Calculations on the (10-11) surface of CaZn2F6 (P-31m) (ending in F over F and Zn, from the bulk band edges) with r²SCAN yield an electron affinity χ of 2.98 eV.
With r²SCAN with HSE06 band edges, we obtain for N on O's site in Na8Ga2O7 (P21/c) (site 4e at 0.4 0.7 0.72, in the growth that favours it most) an energy of defect formation with the Fermi level at the gap centre of 1.69 eV.
Calculations on the (001) surface of DyScSb (P4/nmm) (ending in Dy over Sb) with r²SCAN+rVV10 yield an E_vac − EF of 2.79 eV.
With r²SCAN+U, we obtain for the (01-12) surface of rhodochrosite (MnCO3) (R-3c) (ending in half a plane of CO over O) a filled surface-state position with respect to the VB maximum of 0.31 eV, an unoccupied surface-state depth (Ec − Ess) of 0.10 eV and a direction-averaged surface stress (tensile positive) of 0.9 N/m.
With r²SCAN, we obtain for the (101) surface of Zr4NbC4 (I4/m) (ending in Zr over C, Zr and C) an E_vac − EF of 2.78 eV.
Calculations on Ni on Mg's site in Cu2MgTiS4 (I-42m) with r²SCAN with HSE06 band edges yield a N_unpaired (q = 0) of 2 and a N_unpaired (q = -1) of 1.
Calculations on an orthorhombic BS3Sm(100) slab (Pna21) (terminated by a half-occupied layer of S, with Sm, B, S, S, S, S, B, Sm and 2 S beneath) with r²SCAN (remark: 4f levels left out) yield a filled surface-state position with respect to the VB maximum of 0.37 eV and a direction-averaged surface stress (tensile positive) of 0.8 N/m.
With r²SCAN+rVV10, we obtain for a monoclinic Al2Ba3S6(010) slab (C2/c) (Ba-terminated, with 2 S beneath) an outward displacement of the outermost Ba atoms relative to the slab centre of -0.43 Å.
Calculations on the (0001) surface of CoBr2 (P-3m1) (ending in Br over Co, from the bulk band edges) with HSE06 yield an ionization potential of 7.47 eV.
With r²SCAN+rVV10, we obtain for a monoclinic Gd3I3Mn(100) slab (P21/m) (I-terminated, with I and Gd beneath) an outward displacement of the outermost I atoms relative to the slab centre of 0.11 Å.
With r²SCAN, we obtain for a rhombohedral Li8O6Pt(10-11) slab (R-3) (Li-terminated, with O beneath, from the bulk band edges) an ionization potential of 3.82 eV.
Calculations on a wurtz-stannite Cu2MgS4Si(120) slab (CuS-terminated, with Mg, S and S beneath, from the bulk band edges) with r²SCAN yield an electron affinity χ of 2.84 eV.